Within DFT (LDA), CuO in P42/mmc (+1.5% biaxial strain in the (001) plane) is found to have a strain normal to the (001) plane of -1.163 %.
Na2Re2AsP in P4mm (+3% biaxial strain in the (001) plane) was studied in DFT-PBE, where its strain normal to the (001) plane equals -2.390 %.